Calculated properties

formula & symmetry & system & theory & result \\
\hline
Ga$_3$BP$_3$Sb & Amm2 & - & MACE-MPA-0 (machine-learned potential) & mean atomic volume 20.2 A^3/atom \\
Rb$_2$PtSe$_2$ & Immm & +3.6% biaxial strain in the (100) plane, other dimensions held & PBEsol & E$_{strain}$ 12.82 meV atom⁻¹; mean in-plane stress σ$_∥$ (positive = tensile) 1.826 GPa \\